La3Nb8O24(20-1) in C2/m, top layer a half layer of La2O2, then 2 O
functional: DFT-r2SCAN
half the trace of the surface stress tensor (tensile positive): -1.6 N/m

PtB (platinum monoboride) in R-3m, (10-11) surface, top layer Pt, then B
functional: DFT-r2SCAN
half the trace of the surface stress tensor (tensile positive): -0.3 N/m

BaSr2SnO(110) in P4/mmm, top layer a half layer of Sr, then BaSnO
functional: r2SCAN+rVV10
half the trace of the surface stress tensor (tensile positive): 0.4 N/m

La3HfBi5(0001) in P63/mcm, top layer a half layer of HfBi2, then La3Bi3
functional: r2SCAN+rVV10
half the trace of the surface stress tensor (tensile positive): 0.3 N/m